crystal & case & functional & remark & result \\
\hline
hydrogen-passivated Si(100)-2×1 surface with a single H on every dimer atom & O atom (in NO; bonded to N) of reacted NO (inserted into a surface Si-Si bond), coverage = 0.85/nm2 & r2SCAN ΔSCF on r2SCAN+rVV10 geometries & not checked against measurements; other products may be lower; about the mean of a spin-split line & O 1s BE shift, initial-state part (reference: O bonded to 2 H in gas-phase H$_{2}$O) 0.50 eV \\
the reaction Cu(hfac)(cod)* → Cu(cyclo[CCH2CH2CHCHCH2CH2CH])(hfac)* + H* on Al-terminated θ-CuAl2(001) precovered with 3.8 CH3 per nm² & 1.83 nm² cell, cod: 1,5-cyclooctadiene, hfac: hexafluoroacetylacetonate & rev-vdW-DF2 & the surface itself rearranges; the search may have missed a lower arrangement of the layer; the barrier may be too low, as DFT didn't follow the whole path & C-H separation at the saddle point for the dissociating bond 1.60 Å; magnitude of the imaginary vibrational wavenumber at the saddle point, slab kept rigid 766 cm⁻¹; net Bader charge of the adsorbate at the transition state -2.97 e; ZPVE correction to the forward barrier height -0.18 eV \\